Computed values

| Formula | System | Method | Remark | Result |
|---|---|---|---|---|
| an O vacancy holding one H in amorphous In-Ga-Zn oxide (In:Ga:Zn = 3:1:2) | mean over sites, Fermi level at the conduction band minimum, against ½O2 and ½H2 | DFT-HSE06 | a learned potential made the glass; not checked against measurements | E_form, charge state +1 2.74 eV |
| tricarbonyl(2,3-dimethylbutadiene)ruthenium adsorbed on hydroxylated monoclinic ZrO2(-111), with 4.5 bridging OH per nm² | molecular adsorption, coverage 0.75 nm⁻² | r2SCAN+rVV10 | - | substrate deformation energy E_def,sub 0.02 eV; deformation energy of the adsorbate 0.07 eV; adsorbate-surface interaction energy E_int at the adsorbed geometry -1.03 eV; ΔEc,nl on adsorption (nonlocal dispersion term) -0.60 eV |